{"formula": "Cd1 Co2 Cu1 Fe2 Ga1 Ni1", "sg": "No. 25", "case": "1/1 SL", "xc": "GGA-PBEsol", "mean distance from Cd to its 12 nearest neighbours [Å]": 2.633}